Calculated properties

crystal  space group  system  method  result  lab value
SrCdZnAs2  P3m1  +2% biaxial strain in the (0001) plane  PBEsol  lattice constant a 4.406 Å; lattice constant c 7.162 Å; density 5.726 g/cm³; mean distance to the nearest neighbour 2.755 Å; shortest distance from Sr to its first shell of neighbours 3.133 Å; longest distance from Sr to its first shell of neighbours 3.157 Å  -
S2MoO9  #164  -  MACE-MPA-0 (machine-learned potential)  elastic constant C44 135.3 GPa; Poisson's ratio (Hill average) 0.185; longitudinal speed of sound in a polycrystal 9.013 km/s; transverse speed of sound in a polycrystal 5.601 km/s; elastic Debye temperature 823.4 K  -
MgZnSiO4  #12  uniaxially strained by -1% along [010]  PBE  volume 10.9 Å³/atom  -
cobalt digermanide  #64  +1% biaxial strain in (001), no Poisson relaxation  PET-MAD-S 1.6 (machine-learned potential)  energy relative to the unstrained cell 2.469 meV/atom; mean in-plane stress, positive in tension 2.780 GPa  -
TaSTe  P-6m2  on the lattice of ReSTe  LAK  density of states within about 0.2 eV of the Fermi level 0.915 states/eV per atom  -
BaLaCd10  Pmmm  -  PBE  volume 25.3 Å³/atom  -
ZrVSe4  #7  under biaxial strain of +1.6% in the (001) plane  LAK  density of states within about 0.4 eV of the Fermi level 0.260 states/eV per atom; spin polarisation near the Fermi level 69.07 %; largest spin moment on one atom 1.589 μB  -
KCuZrS3  #63  under biaxial strain of -1% in the (100) plane  PBE  longest distance from S to its first shell of neighbours 2.601 Å; strain normal to the (100) plane 0.304 %  -
Cu2O  Pn-3m  -  GW (G₀W₀@PBE)  calculated smallest direct gap 0.787 eV  band gap = 2.1 eV (direct)
Na2CaNI  #123  -  LAK  formation energy -0.76 eV/atom  -
Ga2TeSe  #160  under biaxial strain of -1.5% in the (0001) plane  PBE+D3(BJ)  strain normal to the (0001) plane 1.068 %  -
NbCo2  #181  external pressure of 4.5 GPa  LDA  density of states within about 0.2 eV of the Fermi level 1.255 states/eV per atom; spin polarisation near the Fermi level -19.22 %; largest spin moment on one atom 0.137 μB  -
Ag2CuSn  #156  -  RPBE  volume 19.6 Å³/atom  -
GaI3  -  sheet  PBE  calculated smallest direct gap 1.463 eV  -
B1 titanium carbide  -  -  LDA (VWN)  density of states within about 0.2 eV of the Fermi level 0.154 states/eV per atom; mean Fermi velocity 5.531 10⁵ m/s  -
indium suboxide  #224  -  PET-MAD-S 1.6 (machine-learned potential)  lowest optical phonon at the zone centre (negative if imaginary) -80.35 cm⁻¹  -